DFT results

Formula, Symmetry, Method, Volume [Å³/atom]
CsV2SbO8, P2_1/c, r2SCAN, 16.4